Simulation summary

| formula | symmetry | case | functional | remark | result |
|---|---|---|---|---|---|
| monoclinic Rh10TiGe5 | No. 6 | - | DFT-HSE06 | - | volume per atom 13.9 Å3/atom |
| Li7NbO6 | R3 | -1% biaxial strain in the (11-20) plane | HSE06@PBE | - | calculated Eg (direct) 6.092 eV |
| SrBiFeSnO6 | R3 | on the lattice of SrBiFeTiO6 | DFT-r2SCAN | - | bulk modulus K 177 GPa |
| A15 Mo3Al | - | (111) plane strained biaxially by +0.75% | MGGAC | doubtful: the average over energy may be far from the value at the Fermi level itself, and can even change the other way | N(E) within ~0.2 eV of EF 0.462 states/eV per atom |